Si-N bond breaking by H₂F₃⁻ (aqueous, SiO_xN_y cluster model Si(OSiH₃)(NH₂)₂-NHSiH₃), 3 further explicit waters, etchant at 1 mol/L, associative path by LC-ωPBE-D3(BJ)/SMD//B3LYP-D4 (remark: this method missed its lab check; probably overstates the barrier, as another protonated group would leave first; ωB97M-V's Si-N barriers are far below those from measured etch rates) -> Δ‡G at 25 °C (greatest increase from the reactants or any preceding local minimum) 61.5 kJ mol⁻¹, log10(k_Eyring/s⁻¹) per bond at 25 °C with 1 mol/L etchant 2.0
OH/NH-terminated β-Si₃N₄(0001) with 6.0 OH nm⁻² and 6.0 NH nm⁻², C atom (in C12H33N4Zr; bonded to 2 H, N and C; C-N 1.45 Å, C-C 1.52 Å; one of 3 alike) of reacted Zr(NEtMe)4 (turned into C12H33N4Zr (with H from the slab, on O)), coverage 0.67 per nm² by r2SCAN ΔSCF on r2SCAN+rVV10 geometries (remark: not checked against measurements; the surface is metastable, as it has a lower form; other products may be lower) -> C 1s binding energy shift relative to the C bonded to 2 H, N and C in Zr(NEtMe)4 vapor -0.17 eV, initial-state part of the C 1s shift (relative to C bonded to 2 H, N and C in gaseous Zr(NEtMe)4) 0.61 eV, final-state (screening) part of the C 1s shift (relative to C bonded to 2 H, N and C in gaseous Zr(NEtMe)4) -0.78 eV
alpha-Al₂O₃ [R3̄c], Ag substitutional on Al, charge 0, spin 1, about C3 symmetry, nucleus: Al with 6 O at 1.85 to 1.97 Å, 2.84 Å from the atom with the most spin, mean of 3 alike by r2SCAN on HSE06 geometries -> aluminum-27 nuclear quadrupole coupling eQV_zz/h -1.82 MHz, atomic spin population (Voronoi partitioning) -0.004 electrons
Cl loss from MoOCl₄* to give MoOCl₃* and Cl* on the Si-terminated (110) facet of Mo₃Si already carrying 14.8 O adatoms per nm², 1.35 nm² cell by harmonic transition-state theory on RPBE//rev-vdW-DF2 (remark: the surface itself rearranges; an adsorbed state may be short-lived; only a state on top of the layer, and a chemisorbed one may have been missed; it may split as it lands; the layer has a lower arrangement that the search missed; the layer rearranges into a higher form than its reference, and a lower one may exist; may be too fast, as any rise to the separated fragments isn't counted; the reactant is unbound in this method, so this means little) -> base-10 logarithm of the forward reaction rate constant in s⁻¹ at 200 °C -5.2, base-10 logarithm of the forward reaction rate constant in s⁻¹ at 300 °C -2.2, base-10 logarithm of the forward reaction rate constant in s⁻¹ at 400 °C -0.1
Al1 C1 V2 [P6₃/mmc], Cr substitutional on Al by RPBE on r2SCAN geometries -> local magnetic moment on Cr 2.30 μB
α-quartz SiO₂, C substitutional on Si neighboring the O vacancy, net spin 0 μB at charge +2 and 1 μB at charge +1, in a metastable form at charge +2 by DD-r2SCAN (remark: one charge is never the lowest (negative U); such values missed their lab check) -> vertical PL energy, conduction band electron captured by the defect at q = +2 2.85 eV, vertical electron photoionization energy of the defect in charge state +1 8.32 eV, E_em for hole capture at q = +1 (vertical, if radiative) 2.26 eV, vertical photoionization energy for hole emission from charge state +2 7.73 eV
Ti-for-W substitution at the (103)[010] symmetric tilt grain boundary in WSi₂ with the C11b structure, substituting for W 2.0 Å from the boundary plane, one solute atom per 1.00 nm² by DFT-r2SCAN (remark: not checked against measurements) -> impurity segregation energy with respect to a substitutional lattice site in bulk WSi₂ (negative if bound) -0.37 eV
Cu(100) (clean surface), ordered monolayer of the phosphonic acid C12H24F3O3P (R-PO(OH)2 → RPO3H* + ½ H2, R = 12,12,12-trifluorododecyl), 3.94 molecules per nm², 1 per cell by optB88-vdW on rev-vdW-DF2 geometries (remark: not checked against measurements) -> ΔE_rxn per molecule (vs uncoated surface + gas, negative if favourable) -3.20 eV
amorphous oxide with a metal composition of In:Ga:Zn = 4:1:1, O atom (bonded to 3 In and 1 Zn at 1.97 to 2.17 Å), defect-free, quenched sample 6 by LAK on r2SCAN geometries (remark: such values missed their lab check; a learned potential made the glass) -> ¹⁷O quadrupolar coupling constant C_Q 1.93 MHz
zinc blende Si₀.₅Ge₀.₅ [F4̄3m], vanadium interstitial, an ordered alloy, charge 0, spin 1/2, about C3v symmetry, nucleus: V with 4 Si at 2.42 to 2.53 Å and 6 Ge at 2.78 to 2.85 Å, part of the defect and with the most spin by DFT-HSE06 (remark: transition-metal guests' couplings missed their lab check; the ground state is unsure; the orbital term is left out, and may be large) -> ⁵¹V isotropic HFCC -115 MHz, ⁵¹V anisotropic hyperfine coupling constant b (A_∥ = A_iso + 2b) 34.0 MHz
polar orthorhombic (Pca21) ZrO2 with Sc on 6.25% of the cation sites and W on 3.12% of the cation sites, stress-free, one quasi-random Zr29Sc2WO64 cell by r2SCAN+rVV10 -> volume per cation 33.73 Å3, mean polar displacement of the anions from their fluorite sites 0.283 angstrom
tetragonal PbTiO₃, Ir substitutional on Ti, in the growth that favours it most, with chemical potentials relative to the elements of 0 eV for Ir and -7.22 eV for Ti by r2SCAN with HSE06 band edges (remark: not checked against measurements) -> E_form (E_F at midgap) 1.38 eV
bare TiC(100), ordered monolayer of the amine C4H11N (R-NH2 → RNH2*, R = butyl), 3.57 molecules per nm², 1 per cell by r2SCAN+rVV10 on rev-vdW-DF2 geometries (remark: this kind of calculation missed its lab check; such changes were mostly too negative) -> work function difference (coated minus uncoated) -2.01 eV
non-crystalline Ga-Zn oxide of metal composition Ga:Zn = 1:5, O atom (bonded to 4 Zn; 3.15 Å from the defect) at interstitial H (charge +1; as a hydroxyl; nearest metals Zn at 2.3 Å, Zn at 2.5 Å, Zn at 2.5 Å, Zn at 2.6 Å and Zn at 2.7 Å) by LAK on r2SCAN geometries (remark: such values missed their lab check; a learned potential made the glass) -> ¹⁷O quadrupolar coupling constant C_Q -1.42 MHz
β-Ga2O3 (C2/m) with La on 1.67% of the Ga sites (6.3×10²⁰ cm⁻³), periodic array of neutral dopants, site beside 6 O, at the undoped r2SCAN lattice, no spin-orbit coupling by TASK on r2SCAN geometries (remark: not checked against measurements) -> free carriers per dopant in the host bands 0.00
bond-breaking step MoO₂Cl₂* → MoOCl₂* + O* on boron-precovered molybdenum (321), 16.2 B nm⁻², 1.11 nm² cell by harmonic transition-state theory on rev-vdW-DF2 (remark: this method missed its lab check on clean surfaces' barriers; it may split as it lands; the search may have missed a lower arrangement of the layer; may be too fast, as any rise to the separated fragments isn't counted) -> base-10 logarithm of the forward reaction rate constant in s⁻¹ at 200 °C 1.5, base-10 logarithm of the forward reaction rate constant in s⁻¹ at 300 °C 3.5, base-10 logarithm of the forward reaction rate constant in s⁻¹ at 400 °C 5.0
diamond cubic Si [Fd-3m], S on Si's site next to interstitial F, charge 0, spin 1/2, about Cs symmetry, nucleus: Si with 4 Si at 2.36 to 2.37 Å, 5.88 Å from the atom with the most spin, mean of 3 alike by DD-PBE0 on HSE06 geometries (remark: probably depends on the cell's size; sensitive to the k-mesh) -> atomic spin population (Voronoi partitioning) 0.006 electrons
adsorbate-free Ir (111) facet, N atom (bonded to 2 C and Si; one of 2 alike) of intact adsorbed SiH2(NEt2)2, coverage 0.63 per nm² by RPBE ΔSCF on r2SCAN+rVV10 geometries (remark: not checked against measurements; at best metastable, as a reacted form is lower) -> core-level N 1s binding-energy shift (relative to N bonded to 2 C and Si in gaseous SiH2(NEt2)2, after adding the adsorbate-free surface's work function) -0.10 eV
gaseous VOCl2I by ωB97X-D3(BJ) -> magnitude of the dipole moment 0.87 D
O1 Zn1, Te substitutional on O, net spin 1 μB at charge +1 and 0 μB at charge 0 by DFT-r2SCAN (remark: from an extrapolated curve; such barriers missed their lab check, and real ones can be far lower) -> nonradiative electron capture barrier in the Marcus approximation, charge state +1 before capture 0.21 eV, Marcus barrier for hole capture in charge state 0 0.04 eV
vacuum-separated Hf₀.₅Zr₀.₅O₂ (011) slab containing 8 cation planes and constructed from the non-centrosymmetric orthorhombic structure (space group Pca2_1), polar axis c, Hf and Zr in alternate planes, bare by one-shot HSE06 on r2SCAN+rVV10 orbitals and geometries (remark: not checked against measurements) -> ΔE_bulk of the parent phase relative to the m-phase (P21/c) 66.1 meV per cation
single-layer MoS₂ nanosheet, one impact of a neutral 25 eV Cl atom, incident along the normal, on a line that passes 1.44 Å from S at the top and 1.89 Å from S at the top, slab at 0 K, at the moment of the greatest force on the projectile by DFT-r2SCAN (remark: not checked against measurements; one trajectory, not a mean) -> system potential energy measured from that of the unperturbed target and the free projectile 9.84 eV
GeS₂ with an amorphous structure, one Ne atom, at one cell's lowest site, centred 3.33 Å from the nearest atom of the undisturbed glass, closest contact Ne to S 3.34 Å by r2SCAN on r2SCAN+rVV10 geometries (remark: not checked against measurements; a learned potential made the glass) -> gas insertion energy E_ins (w.r.t. the free gas, negative for binding) -0.04 eV
interstitial H in amorphous InGaZnO4, 168-atom sample no. 1, Fermi level at the conduction band minimum, against ½H2 by DFT-r2SCAN (remark: a learned potential made the glass; the activation energy is too high, to judge by measurements) -> formation energy of the most stable site plus percolation barrier for migration, charge +1 0.13 eV